DFT results

aqueous deprotonation reaction [Au(H2O)2]⁺ → [Au(OH)(H2O)] + H⁺
functional: r2SCAN-D4/SMD//B3LYP-D4 with no outer waters and a literature proton hydration energy
remark: the same calculation in ωB97M-V/SMD missed its lab check; the method's mean absolute error on like measurements is 4.0 log units
−log Ka at 25 °C: 0.4

substitutional Cl on the O site in amorphous In-Ga-O (In:Ga = 2:1), O site with Ga–O = 1.85 Å and In–O = 2.07, 2.11 Å before defect formation
functional: DD-PBE0
remark: a learned potential made the glass; not checked against measurements; one site in one model; may include the glass's own relaxation
(+1/−1) level's depth below the conduction band minimum: -1.24 eV

gallium-doped ZrO2 in the polar Pca2_1 phase, Ga on 6.25% of cation sites with compensating V_O on 1.56% of O sites, (001) layer biaxially strained by +2%, one Zr30Ga2O63 quasirandom cell, no configurational averaging
functional: DFT-LDA
remark: not checked against measurements
direction-averaged clamped-strain static permittivity: 29.1
static dielectric constant normal to the film at fixed strain: 34.2
mean electronic dielectric constant: 5.41
εa at fixed strain (static, long axis): 22.2
constant-strain static dielectric constant, b-axis component: 31.0
static dielectric constant along the polar c axis at fixed strain: 34.2

intermediate formed when Ti(CH3)Cl3 undergoes gas-phase ligand exchange with Al(CH3)3 to yield Ti(CH3)2Cl2 and Al(CH3)2Cl, singlet, both breaking and forming bonds present
functional: PW6B95-D3(BJ)//ωB97X-D3(BJ)
remark: not checked against measurements
relative enthalpy at 298 K (vs. separated reactants): -40.6 kJ mol⁻¹

the gas-phase dissociative ionization e⁻ + PHF2 → PF2 + H⁺ + 2 e⁻
functional: ωB97M-V//ωB97X-D3(BJ)
remark: not checked against measurements
thermochemical onset at 0 K: 16.60 eV

2-atom Bi cluster on H-passivated Si(111) with one H per surface Si atom, most stable structure located, not reacted with the substrate
functional: HSE06+D3(BJ)//r2SCAN+rVV10
remark: the same calculation in r2SCAN+rVV10 missed its lab check
per-atom atomisation energy of the adsorbed cluster into gas-phase atoms, leaving the clean slab: 1.41 eV

bare (101) surface of anatase TiO2, ordered monolayer of the thiol C6H6S (R-SH → RS* + H*, R = phenyl, H* on a surface anion), coverage 2.58 molecules nm⁻², 1 per surface cell
functional: rev-vdW-DF2
remark: protons moved, so the layer isn't quite the equation's product
⟨N_bonds⟩ (molecule–surface): 1 per molecule
S(molecule)–Ti(surface) bond length: 2.79 Å

gaseous GaEt, name: ethylgallium
functional: ωB97M-V without VV10//ωB97X-D3(BJ)
dipole moment μ: 0.49 D

α-Ge, substitutional Mg dopant (Mg_Ge), q = -2, n_def = 1 × 10²⁰ cm⁻³, no scattering by free carriers
functional: PBEsol (partly with r2SCAN force constants) + T-matrix and Boltzmann transport
remark: the same calculation in r2SCAN missed its lab check on dopants that give free carriers; the host's gap nearly or wholly closes in this functional; sensitive to a small gap between the defect's levels
phonon heat conductivity at a temperature of 200 K: 38.8 W/(m K)
phonon heat conductivity at a temperature of 400 K: 22.1 W/(m K)
phonon heat conductivity at a temperature of 600 K: 15.3 W/(m K)

bare InP(110), surface In atom (bonded to 3 P, and to Cl of the adsorbate; 0.3 Å below the adsorbate-free surface's top heavy atom) beside the adsorbed product of the step HfCl4 → HfCl3* + Cl*, coverage 0.68 per nm²
functional: r2SCAN ΔSCF on r2SCAN+rVV10 geometries
remark: its lab check passed, but had no case like this; its calibration, in a metal, may not carry over; the product may have lower forms
indium 3d5/2 ionisation energy referred to the adsorbate-free surface's vacuum level after calibration against a single measured line: 449.29 eV

a-Si3N4 slab terminated by NH2 (4.3 nm⁻²) and NH (4.3 nm⁻²), reaction NH2* + EtOH → OEt* + NH3 (EtOH = ethanol), 1.16 nm² surface unit cell
functional: r2SCAN+rVV10
remark: its edge-sharing tetrahedra may be unusually reactive; one patch of a glass that a learned potential made; the slab has a lower form
bond distance of the new Si-O bond in the final state: 1.65 Å

O2/m-HfO2(-111) (clean surface), molecular adsorption, coverage 0.76 nm⁻²
functional: r2SCAN+rVV10
shortest adsorbate–surface O–Hf distance: 2.58 Å
maximum change in O–O bond length upon adsorption: 0.002 Å

fragmentation of an isolated WO(NH2)2 molecule into WO(NH2)⁻ and NH2 upon electron attachment
functional: ωB97M-V//ωB97X-D3(BJ)
remark: not checked against measurements; a ground state's spin is unsure
thermochemical onset at 0 K: 3.32 eV

amorphous InGaZnO_x (In/Ga/Zn molar ratio 5/1/3), In atom (with a share of the trapped electrons; neighbours O at 2.12, 2.33 and 2.40 Å; H at 2.43 Å; nearest metal In at 2.84 Å; 1.89 Å from the defect) at an O vacancy holding one H (charge -1; as H on metal; the missing O was bonded to 3 In and 1 Zn; nearest metals In at 1.9 Å, Zn at 2.3 Å, In at 2.3 Å, In at 2.5 Å and In at 3.7 Å)
functional: DFT (r2SCAN)
remark: not checked against measurements; a learned potential made the glass; it may ionize in a larger cell; metals trap two of the electrons, and in HSE06 such forms are almost never as stable as charge +1; without the cell's charged background, about 0.2 eV higher per unit of positive charge; with the core hole its sign may differ
initial-state In 1s binding energy relative to the average for indium in the defect-free film: 0.43 eV
initial-state In 1s core-level binding energy shift relative to the same atom in the defect-free structure: 0.51 eV

adsorbed SiClI2 on Si-terminated tetragonal MoSi2(112)
functional: rev-vdW-DF2
q_Bader(ads): -0.37 e
adsorption-induced work function change at a coverage of one adsorbate per 1.24 nm²: -0.07 eV
wavenumber of the stiffest harmonic adsorbate mode: 470 cm⁻¹

SiC (P63mc, no. 186), shear displacement of 1/3[1-100] across the (0001) slip plane, 6H stacking, cut between the closely spaced atomic planes (glide set)
functional: DFT (r2SCAN)
remark: not checked against measurements
unstable stacking-fault energy, relaxed only along the normal: 3104 mJ/m²
u_max/u_slip on the γ-line, with relaxation only perpendicular to the slip plane: 0.5
ideal shear strength (atoms relaxed only normal to the slip plane): 55.60 GPa
generalised stacking fault energy at complete slip, with relaxation restricted to the normal direction: 2.3 mJ/m²